1. heavily aluminum-doped 4H-SiC (P6_3mc) with 1.56% silicon-site substitution (7.6×10²⁰ cm⁻³), periodically repeated neutral dopants, h site coordinated by 4 C, r2SCAN lattice constants of the pristine host, site symmetry 3m, no SOC: LAK on r²SCAN geometries (remark: not checked against measurements; another form is close in energy, and other methods may prefer it) ratio of free-hole concentration to dopant concentration 1
2. the reaction SiH3F* → SiH3* + F* on Si/Ti-terminated C54-TiSi2(131) (axes a < b < c): rev-vdW-DF2 TS F···Si distance (bond cleavage) 2.21 angstrom, modulus of the imaginary harmonic frequency of the transition structure on a rigid slab 162 cm-1, net Bader charge of the adsorbate at the transition state -0.86 e, ΔE_ZPE‡ for the forward reaction -0.04 eV
3. Si36N22C28H54 model of a-SiCN:H at 39 at% H, reaction Si-CH3 + H2S → Si-SH + CH4 of one molecule with one Si-CH3 bond, one typical bond, r = 1.86 Å, θ(Si–C–X) = 110°/111°/112°, nearest neighbors of attacked Si: 2 N and 2 C, of leaving C: 3 H and 1 Si: PBE0-D3(BJ) on r²SCAN+rVV10 geometries (remark: not checked against measurements; the glass is a bond-switching model) E(pre-reaction complex) − E(empty glass) − E(free molecule) -0.31 eV
4. m-HfO2, interstitial Hf (Hf_i), charge +2, atom: Hf with 7 O at 2.11 to 2.47 Å and 2 Hf at 2.55 to 2.78 Å, part of the defect: r²SCAN ΔSCF (remark: such values missed their lab check, which had only other elements; the frozen core may make Hf's shifts 10 to 20% too large) Hf 4f binding energy shift with respect to the pristine bulk -1.46 eV, initial-state term of ΔEB(Hf 4f) (defective minus perfect crystal) -0.84 eV, final-state contribution to the Hf 4f core-level shift relative to the perfect crystal -0.62 eV
5. N_O defect in a-Ga-Zn-O (Ga/Zn = 1/1), O site with Ga–O = 1.91 Å and Zn–O = 1.98, 2.00, 2.02 Å before defect formation, EF = E_CBM, chemical potentials from ½N2 and ½O2: DD-PBE0 (remark: a learned potential made the glass; not checked against measurements, and a related check on crystals missed; one site in one model) defect formation energy E^f[X^q] for q = +1 6.16 eV, defect formation energy E^f[X^q] for q = -1 3.35 eV
6. gaseous SiF4(PMe3): PBE0-D3(BJ) Si-F bond length (central atom to ligand) 1.608 angstrom, Si-P bond length (central atom to ligand) 2.457 angstrom, intrinsic atomic orbital charge on the central Si 1.92 e, Bader charge of the central Si atom 3.28 e
7. W (Im-3m), free-standing 0.67 nm thick (110) film, 3 atomic layers, with 7 N atoms/nm² adsorbed in an ordered layer on the top face: RPBE on rescaled r²SCAN geometries (remark: not checked against measurements) adsorption energy per N atom relative to ½ N2 (negative = bound, no ZPE) -1.39 eV
8. Ru atom dissolved interstitially in amorphous Ru50Ta50, initial guess: largest voids, structure relaxed, mean across sites: r²SCAN (remark: a learned potential made the glass) Bader charge of Ru at the transition state of the easiest hop -0.80 e, QTAIM atomic volume of Ru at the saddle point of the hop with the smallest migration barrier 17.5 Å^3, μ(Ru) at the saddle point, lowest-barrier hop 0.0 μ_B, closest-atom distance from Ru at the transition state of the lowest-barrier diffusion hop 2.44 angstrom
9. Ta (Im-3m, no. 229), under uniaxial compression along [110], all other stress components relaxed: r²SCAN compressive true stress σ_true at 0.8% compressive strain 1.43 GPa, compressive true stress σ_true at 2% compressive strain 3.64 GPa, compressive true stress σ_true at 4% compressive strain 6.98 GPa, compressive true stress σ_true at 6% compressive strain 9.22 GPa, compressive true stress σ_true at 8% compressive strain 10.8 GPa, compressive true stress σ_true at 10% compressive strain 12.5 GPa
10. Ga2O3 in the amorphous state, O atom (neighbours Ga at 1.82 Å (which has 4 O), Ga at 1.89 Å (4 O), Ga at 2.11 Å (5 O); 2.31 Å from the defect) at an O vacancy (charge +2; the missing O was bonded to 4 Ga; nearest metals Ga at 2.1 Å, Ga at 2.2 Å, Ga at 2.3 Å, Ga at 2.4 Å and Ga at 3.3 Å): LAK on r²SCAN geometries (remark: such values missed their lab check; a learned potential made the glass) ¹⁷O quadrupolar coupling constant C_Q 5.98 MHz, electric-field-gradient (EFG) asymmetry η 0.24
11. the aqueous conversion of [Co(C4H4O6)(H2O)3] (octahedral, quartet, ligand bound by 1 alcohol OH and 2 carboxyl O, protonated at alcohol O and coordinated alcohol O) to [Co(C4H4O6)(H2O)5] (octahedral, quartet, ligand bound by 1 carboxyl O, protonated at alcohol O ×2), balanced by liquid water; ligand, in any protonation state: L-tartrate: PBE0-D3(BJ)/SMD//B3LYP-D4 with no outer waters (remark: not checked against measurements) standard Gibbs energy change at 25 °C 7.2 kJ/mol
12. wurtzite AlN with Lu on 50% of the cation sites, stress-free, one quasi-random Al24Lu24N48 cell: r²SCAN+rVV10 mean net Bader charge of Al 2.48 e, mean net Bader charge of Lu 1.92 e, mean net Bader charge of N -2.20 e
13. tetragonal PbTiO3 (P4mm, no. 99), Ge dopant on a Pb site (Ge_Pb), each chemical potential set to the energy per atom of the pure element: r²SCAN with HSE06 band edges (remark: not checked against measurements) midgap formation energy 0.80 eV, ground-state defect charge for EF − EV = Eg/2 0.00 e
14. In-Ga-O in the amorphous phase (In:Ga at. ratio 1:1), In atom (neighbours O at 2.08, 2.10, 2.13 and 2.33 Å; nearest metal Ga at 3.05 Å; 1.89 Å from the defect) with the most spin in its sphere at an O vacancy (charge +1; the missing O was bonded to 1 In and 2 Ga; nearest metals Ga at 1.7 Å, In at 1.9 Å, Ga at 2.6 Å, Ga at 3.3 Å and In at 3.4 Å): r²SCAN (remark: not checked against measurements; a learned potential made the glass; this method's Ga and In couplings were 30 to 70% too small in two measured radicals; the isotropic part lacks core polarization; this form is never the stable one in HSE06) Fermi contact term for ¹¹⁵In 2019 MHz, ¹¹⁵In hyperfine coupling tensor principal component (smallest in magnitude) 1930 MHz, A_mid(¹¹⁵In) (hyperfine principal value of intermediate magnitude) 1933 MHz, principal ¹¹⁵In hyperfine coupling constant of greatest magnitude 2194 MHz
15. first transition state in the aqueous oxidation of the Si-Si bond of SiH2(OH)-Si(SiH3)2GeH3 (a cluster model of SiGe) by peracetic acid, 3 further explicit waters, etchant at 1 mol/L, multistep oxidation; at this point: Si-O forms and H transfer: B3LYP-D4/C-PCM Si–Si distance to the leaving group 2.374 angstrom, imaginary frequency (absolute value) 103 cm-1, forming Si–O bond distance 1.922 angstrom, angle between the incoming and leaving groups at the reaction center 91 deg
16. diamond-cubic Ge (Fd-3m, no. 227), complex formed by C at a substitutional site and a F interstitial defect (C_Ge–F_i), energetically preferred configuration in each charge state: DD-r²SCAN minimum eigenvalue of the elastic dipole tensor P(q = +1), electron chemical potential at the VBM (positive for a defect that expands the host) -8.2 eV, intermediate principal value of the elastic dipole tensor (positive = expansive) for charge state +1, Fermi level at the VBM -7.8 eV, maximum principal elastic dipole, charge +1, EF − E_VBM = 0 (positive for expansion) 2.9 eV
17. splitting of surface-bound SiHCl3 into adsorbed SiCl3 and one hydrogen adatom on the silicon-terminated (111) face of CoSi2 precovered with 9.0 chlorine atoms per square nanometer, supercell area of 1.12 nm²: RPBE//rev-vdW-DF2 (remark: the surface itself rearranges; the barrier may be too high, as the path starts above the reactants' lowest state; the layer rearranges into a higher form than its reference, and a lower one may exist; may include a further rebuilding of the surface; the reactant is unbound in this method, so this means little) transition-state energy relative to the adsorbed reactant 4.33 eV
18. gaseous MoCl4(SMe), name: tetrachloro(methanethiolato)molybdenum: ωB97M-V//ωB97X-D3(BJ) (remark: not checked against measurements) IP_ad (cation rearranges during geometry optimization) 8.44 eV
19. Ga-Zn-O in the amorphous phase (Ga:Zn at. ratio 1:5), Zn atom (bonded to 4 O at 1.95 to 2.12 Å), pristine, quenched model 2: HSE06 on r²SCAN geometries (remark: such values missed their lab check; a learned potential made the glass) ⁶⁷Zn quadrupole coupling C_Q (eQV_zz/h) -20.3 MHz
20. bare W(110) versus amorphous SiO2 with 4.1 OH per nm², initial uptake of Hf(NO3)4 after the inhibitor bis(dimethylamino)dimethylsilane (100 Pa; a full layer wherever it stays), precursor at 10 Pa: transition-state theory on r²SCAN+rVV10 (no better than guessing on published processes) (remark: this method missed its lab check on sticking probabilities; first steps on ideal surfaces, not a film's selectivity; one patch of a glass that a learned potential made; the slab has a lower form; this approach missed its lab check on selectivity; uptake on SiO2 is rough; uptake on W(110) may be too high) log10 of the W(110)/SiO2 uptake rate ratio at 150 °C 10.2, log10 of the W(110)/SiO2 uptake rate ratio at 250 °C 8.8, log10 of the W(110)/SiO2 uptake rate ratio at 350 °C 8.2
21. clean Ru(0001) vs. AlN(0001) with 75% of the surface Al atoms terminated by NH2 and 25% by NH3, initial uptake of tricarbonyl(1,3-cyclohexadiene)ruthenium with no inhibitor, p_precursor = 10 Pa: transition-state theory on rev-vdW-DF2//r²SCAN+rVV10 (no better than guessing on published processes) (remark: this method missed its lab check on sticking probabilities; first steps on ideal surfaces, not a film's selectivity; this approach missed its lab check on selectivity; uptake on Ru(0001) may be too high) log10 of the Ru(0001)/AlN uptake rate ratio at 150 °C 24.6, log10 of the Ru(0001)/AlN uptake rate ratio at 250 °C 20.7, log10 of the Ru(0001)/AlN uptake rate ratio at 350 °C 18.0
22. a-In–Ga–Zn–O with cation ratio In:Ga:Zn = 5:1:6, O atom (neighbours Zn at 1.96 Å (which has 3 O), Zn at 1.97 Å (4 O), In at 2.11 Å (5 O), In at 2.16 Å (5 O); 2.71 Å from the defect) at an O vacancy (charge 0; the missing O was bonded to 2 In and 2 Zn; nearest metals Zn at 1.7 Å, In at 1.8 Å, In at 2.0 Å, Zn at 2.4 Å and Zn at 3.1 Å): LAK ΔSCF on r²SCAN geometries (remark: not checked against measurements; a learned potential made the glass) O 1s XPS binding energy shift vs. the mean over O atoms in the defect-free film 0.85 eV
23. BHCl* dissociation to BH* + Cl* at the (0001) surface of cobalt: rev-vdW-DF2 (remark: this method missed its lab check) transition-state energy relative to the adsorbed reactant 0.45 eV
24. amorphous Al2O3 surface with an OH density of 7.2 nm⁻², reaction MoCl5 → MoCl4* + Cl* at a full inhibitor layer of methanesulfonic acid (bound by MeSO3H + OH* → CH3SO3* + H2O; 3.6 per nm²), surface cell area 1.11 nm²: optB88-vdW//r²SCAN+rVV10 (remark: not checked against measurements; a surface atom is drawn up, over an unknown barrier; one patch of a glass that a learned potential made; the slab has a lower form) energy of the adsorbed products relative to the separated reactants -0.14 eV